Simulation summary

Task: estimate the r2SCAN result for BiSnTi4N2 [P-6m2].
Answer: elastic constant (C11) 243 GPa, elastic constant (C12) 124 GPa, elastic constant (C13) 75.7 GPa, elastic constant (C33) 232 GPa and elastic constant (C44) 69.4 GPa

Task: estimate the r2SCAN result for Y2SrGeN4 [Cmcm].
Answer: r2SCAN gap without the coupling 1.45 eV

Q: What does r2SCAN give for AlCr [P4/nmm]?
A: The largest spin moment within a sphere is 2.14 μB.

Task: estimate the r²SCAN+rVV10 result for Sr3Pt4Sb4 [Immm].
Answer: states at the Fermi level per eV per atom of its element (Sr 4d) 0.32, states at the Fermi level per eV per atom of its element (Pt 5d) 0.36, states at the Fermi level per eV per atom of its element (Sb 5s) 0.052 and states at the Fermi level per eV per atom of its element (Sb 5p) 0.49

Q: What does r²SCAN+U give for CeCsI4 [C2/c]?
A: The mean Bader charge (Cs) is 0.85 e, the mean Bader charge (Ce) is 1.84 e and the mean Bader charge (I) is -0.67 e.

Task: estimate the r2SCAN result for Al5Cu2Ce [Immm].
Answer: volume 17.2 Å³ per atom

Q: What does r2SCAN give for ordered ScTa0.5Nb0.5Ge [P-4m2]?
A: The site moments (Sc) is 0.26 μB, the site moments (Ta) is 0.07 μB and the site moments (Nb) is 0.09 μB.

Q: What does r2SCAN give for Zn2Y2Ca [Cmcm]?
A: The field gradient Vzz (Ca) is 1.28 ×10²¹ V/m², the field gradient's asymmetry (Ca) is 0.23, the quadrupole coupling size (Ca) is 1.26 MHz and the highest NQR line (Ca) is 0.268 MHz.

Q: What does r2SCAN give for Li3Cr2TiS6 [C2/m]?
A: The distance to the next valence band of its spin is 0.09 eV.

Task: estimate the r²SCAN+SOC result for Li2SiO3 [Cmc21].
Answer: valence spin splitting 0.00 meV and conduction spin splitting 0.00 meV

Q: What does r2SCAN give for δ-ZrH2 [Fm-3m]?
A: The mean Bader charge (Zr) is 1.62 e and the mean Bader charge (H) is -0.81 e.

Task: estimate the r²SCAN+U result for CsMn2PuCl8 [R-3].
Answer: energy above hull 74 meV/atom and density 3.52 g/cm³

Q: What does r²SCAN+rVV10 give for C18H6Br2N2O2 [P21/c]?
A: The electrons per atom (filled shells, C 2p) is 2.6, the band centre from the valence band top (filled shells, C 2p) is -5.35 eV, the electrons per atom (filled shells, H 1s) is 0.7, the band centre from the valence band top (filled shells, H 1s) is -6.07 eV, the electrons per atom (filled shells, O 2p) is 4.5 and the band centre from the valence band top (filled shells, O 2p) is -4.05 eV.

Q: What does r2SCAN give for Cr4Ta2Ge3C3 [C2/c]?
A: The mean Bader basin volume (Ta) is 12.5 Å³, the mean Bader basin volume (Cr) is 9.3 Å³, the mean Bader basin volume (Ge) is 17.9 Å³ and the mean Bader basin volume (C) is 10.8 Å³.

Q: What does r2SCAN give for Ga2MgTeO6 [C2/c]?
A: The distance to the next valence band is 0.00 eV.

Q: What does r2SCAN give for PdNiCa3 [P21/m]?
A: The interband ε2 (3 eV) is 6.5 and the interband ε2 (5 eV) is 3.8.

Q: What does r2SCAN give for AgPt3Sr2Sb4 [P-4m2]?
A: The states at the Fermi level per eV per atom of its element (Sr 4d) is 0.22, the states at the Fermi level per eV per atom of its element (Pt 5d) is 0.26, the states at the Fermi level per eV per atom of its element (Ag 4d) is 0.065, the states at the Fermi level per eV per atom of its element (Sb 5s) is 0.047 and the states at the Fermi level per eV per atom of its element (Sb 5p) is 0.37.

Q: What does HSE06 give for Na5Co2O5 [C2/c]?
A: The calculated band gap is 2.97 eV.

Q: What does r²SCAN shifted to the HSE06 gap+SOC give for niobium(V) iodide (NbI5) [P-1]?
A: The refractive index at 589 nm (at 30° from b) is 2.49, the refractive index at 589 nm (at 42° from c) is 2.54 and the refractive index at 589 nm (at 48° from a) is 3.06.

Q: What does HSE06 give for Ti7Zr5O24 [P2]?
A: The calculated least direct gap is 4.53 eV and the calculated band gap with spin-orbit coupling is 4.52 eV.

Task: estimate the r²SCAN+rVV10 result for tritin octafluoride (Sn3F8) [P21/c].
Answer: elastic constant (C44) 21.7 GPa, elastic constant (C55) 17.8 GPa, elastic constant (C66) 21.5 GPa, elastic constant (C15) -3.3 GPa, elastic constant (C25) -3.5 GPa and elastic constant (C35) -12.8 GPa

Task: estimate the r2SCAN result for RhTi3P2 [P-4m2].
Answer: interband ε2 (3 eV) 11 and interband ε2 (5 eV) 8.9

Q: What does r2SCAN give for PtRbAtO6 [P312]?
A: The electrons per atom (filled shells, Rb 4p) is 6.0, the band centre from the valence band top (filled shells, Rb 4p) is -8.61 eV, the electrons per atom (filled shells, Pt 5d) is 7.4, the band centre from the valence band top (filled shells, Pt 5d) is -3.93 eV, the electrons per atom (filled shells, At 6p) is 1.7 and the band centre from the valence band top (filled shells, At 6p) is -5.84 eV.

Q: What does r2SCAN give for Sn2Rh2Ca [P4/nmm]?
A: The interband ε2 (3 eV) is 7.7 and the interband ε2 (5 eV) is 5.6.